First-principles data

When a Hf-for-Ga substitution in GaBeZnPN4 (space group Pc, no. 7) is calculated with the study of a defect in HSE06 (with r2SCAN's lattice and size correction), the Hf's donor level below the conduction-band bottom, by HSE06 is 0.80 eV, the defect's acceptor level by HSE06, above the valence-band top is 5.16 eV and the defect's deepest level by HSE06, from the nearer band edge is 0.80 eV.